First-principles data

- bare Co(0001) surface, reaction Hf(NEtMe)4 → C12H31HfN4* + H* (by C-H scission; Hf(NEtMe)4 = tetrakis(ethylmethylamido)hafnium), slab cell with a surface area of 1.47 nm²: r2SCAN+rVV10 Bader charge on the reacting Co atom in the transition state 0.07 e, Bader charge on the reacting C atom in the transition state 0.27 e, Bader charge on the reacting H atom in the transition state -0.15 e
- adsorbate-free (111) surface of CoSi2 whose outermost trilayer is Si-Co-Si, reaction Ru(tmm)(CO)3 → Ru(tmm)(CO)2* + CO* (Ru(tmm)(CO)3 = tricarbonyl(trimethylenemethane)ruthenium) at a full inhibitor layer of (dimethylamino)trimethylsilane (bound by SiMe3(NMe2) → SiC5H14N* + H*; 2.7 per nm²), less one molecule per cell,, slab cell with a surface area of 1.10 nm²: r2SCAN+rVV10 Bader charge on the reacting Co atom in the transition state -0.99 e, Bader charge on the reacting Ru atom in the transition state 0.46 e, Bader charge on the reacting C atom in the transition state 0.39 e